compound & symmetry & method & result \\
\hline
Ti2Fe2Co2InGa & No. 115 & r²SCAN & quadrupole coupling size (Ga) 2.71 MHz; highest NQR line (Ga) 1.36 MHz \\
Ba2MgSnSe5 & No. 36 & r²SCAN+rVV10 & electron density of states mass 0.22 m_e; effective density of conduction states at 300 K 2.6e+18 per cm³; distance to the next conduction band 0.85 eV; hole mass 2.1 m_e; hole density of states mass 2.4 m_e; effective density of valence states at 300 K 9.4e+19 per cm³ \\